Computed values

zinc-blende SiC (3C, F-43m) with 3.7% B substitution on the C sublattice (1.8×10²¹ dopants/cm³), ordered array of charge-neutral dopants, undoped r2SCAN cell parameters, dopant point group -43m by r2SCAN (remark: not checked against measurements) => average first-shell distance around boron 1.930 Å, off-centre displacement of boron 0.00 Å, net magnetic moment per dopant 0.83 Bohr magnetons, average nearest-neighbor distance of the replaced atom in the undoped crystal 1.887 Å